Simulation summary

Q: What does PBEsol + harmonic transition-state theory on rescaled r2SCAN geometries and vibrations give for F_i migration in RuO2 (ruthenium oxide) in P42/mnm (HF/H2 atmosphere with 1 bar of each gas, along the fastest direction [001], extrapolated from the dilute regime assuming no compound forms) (remark: not checked against measurements; run without spin, though r2SCAN would give the crystal moments; one saddle of the network is mostly a move of host atoms, with an assumed prefactor; an unconverged hop may be higher; a lower path may have been missed)?
A: The log10 P (permeability in atoms/m/s, T = 100 °C) is -44.7, the log10 P (permeability in atoms/m/s, T = 400 °C) is -17.0 and the log10 P (permeability in atoms/m/s, T = 800 °C) is -4.1.